MnI2, two-dimensional crystal; PBEsol+U; electron affinity: 3.2 eV
WMoS4, two-dimensional crystal; r2SCAN; electron affinity: 4.2 eV
TiSn3S4Se4, two-dimensional crystal; PBE (remark: doubtful); electron affinity: 5.9 eV
SnS2, two-dimensional crystal; PBEsol; electron affinity: 5.3 eV
Bi2GaSbTe6, two-dimensional crystal, with the lattice vectors of Bi2InSbTe6; PW91 (remark: doubtful); electron affinity: 4.6 eV
Ga2TeSe, two-dimensional crystal, biaxially strained in plane by +0.5%; HSE06 (remark: doubtful); electron affinity: 4.1 eV
AuBr, two-dimensional crystal, uniaxially strained in-plane by +1.5%, normal to a shortest lattice vector; WC; electron affinity: 3.3 eV
ZrSn2PtSe8, two-dimensional crystal; PBEsol; electron affinity: 5.5 eV
Sn2GeCdO4, two-dimensional crystal, with the lattice vectors of Sn2GeZnO4; r2SCAN (remark: doubtful); electron affinity: 3.1 eV
InSbTe3, two-dimensional crystal, biaxially strained in plane by +1%; PBEsol (remark: doubtful); electron affinity: 4.6 eV
SnTiO3, two-dimensional crystal, with the lattice vectors of SnHfO3; PBEsol; electron affinity: 3.4 eV
InGaSSe, sheet, -1.5% biaxial strain in its plane; r²SCAN+D4 (remark: doubtful); electron affinity: 4.0 eV
LuNbN2Br2, two-dimensional crystal, with the lattice vectors of ScNbN2Br2; TPSS (remark: doubtful); electron affinity: 5.7 eV
NbReS4, two-dimensional crystal; r2SCAN; electron affinity: 4.6 eV
MoTe2, two-dimensional crystal, +4.5% in-plane uniaxial strain perpendicular to the shortest lattice vector, other dimensions fixed; r2SCAN; electron affinity: 4.2 eV
InTe, two-dimensional crystal; HSE06@PBE; electron affinity: 3.8 eV
CaAl2S4, two-dimensional crystal; HSE06@PBE; electron affinity: 3.2 eV
SnBr2, two-dimensional crystal; LDA; electron affinity: 4.2 eV
Sn2SSe, two-dimensional crystal; LDA; electron affinity: 3.6 eV
ZrSnS2Se2, two-dimensional crystal, biaxially strained in plane by +1%; RPBE; electron affinity: 6.2 eV
InGaSe3, sheet; PBEsol+SOC (remark: doubtful); electron affinity: 5.8 eV
MoSe2, two-dimensional crystal; PBE; electron affinity: 3.9 eV
ScSbTe3, two-dimensional crystal; r2SCAN; electron affinity: 4.8 eV
SnS, two-dimensional crystal, +0.8% uniaxial strain along the shortest lattice vector; LDA; electron affinity: 3.4 eV